When a surface Hf atom (bonded to 6 O, and to N of the adsorbate; 3.3 Å below the adsorbate-free surface's top heavy atom) beside intact adsorbed 1,2,4-triazole on amorphous HfO2 with a surface OH density of 6.7 nm⁻² (surface coverage 0.84 nm⁻²) is calculated with HSE06 ΔSCF on r²SCAN+rVV10 geometries (remark: its lab check passed, but had no case like this; one small patch, and a learned potential made the glass; less sure for a transition metal in a compound), the Hf 4f7/2 chemical shift referenced to the substrate's own Hf 4f7/2 line is 0.31 eV.